DFT results

Crystal	Symmetry	System	Method	Result
NiAg	R-3m	+2% biaxial strain parallel to (11-20)	PBE	density of states at the Fermi level 1.050 states/eV per atom; mean Fermi velocity 3.217 10⁵ m/s; energy relative to the unstrained cell 7.534 meV/atom; mean in-plane stress, positive in tension 4.284 GPa
HfTa2	Fd-3m	constrained to the HfV2 lattice	revPBE	density of states at the Fermi level 1.706 states/eV per atom
CsEuGa4H4	P2/m	-	PBEsol	density of states at the Fermi level 0.397 states/eV per atom; spin polarisation near the Fermi level 59.86 %; largest spin moment on one atom 6.472 μB
ZnPbSeTe	P3m1	constrained to the ZnHgSeTe lattice	PW91	density of states at the Fermi level 0.040 states/eV per atom
Ti2CN	P4/mmm	under biaxial strain of +3% in the (001) plane, other dimensions fixed	PBEsol	density of states at the Fermi level 0.342 states/eV per atom; mean Fermi velocity 5.727 10⁵ m/s; energy relative to the unstrained cell 35.27 meV/atom; mean in-plane stress, positive in tension 18.19 GPa
Zr3C	R-3c	constrained to the Zr3O lattice	PBEsol	density of states at the Fermi level 0.856 states/eV per atom
VB	Fm-3m	-	PBEsol	density of states at the Fermi level 0.263 states/eV per atom; mean Fermi velocity 4.422 10⁵ m/s
CuZnO2	P3m1	-	revPBE	density of states at the Fermi level 0.712 states/eV per atom; mean Fermi velocity 2.082 10⁵ m/s; shear modulus (Hill average) 25.44 GPa; Young's modulus (Hill average) 71.42 GPa; elastic constant C11 164.2 GPa; elastic constant C12 111.0 GPa
TiC	P63mc	-	r2SCAN	density of states at the Fermi level 0.112 states/eV per atom
TaNbC	P3m1	+3% biaxial strain parallel to (11-20)	PW91	density of states at the Fermi level 0.229 states/eV per atom
rock-salt InN	-	-	PBE	density of states at the Fermi level 0.012 states/eV per atom
HfFeSe	F-43m	uniaxially strained by +1.2% along [111]	LDA	density of states at the Fermi level 0.113 states/eV per atom
MoN	P63/mmc	-	PBE	density of states at the Fermi level 0.358 states/eV per atom
CoBN2	P-6m2	-	r2SCAN+rVV10	density of states at the Fermi level 0.366 states/eV per atom; mean Fermi velocity 5.903 10⁵ m/s
B20 NiSi	P213	-	LAK	density of states at the Fermi level 0.308 states/eV per atom
W2NbC3	P-3m1	constrained to the Ta2NbC3 lattice	r2SCAN+D3(BJ)	density of states at the Fermi level 0.433 states/eV per atom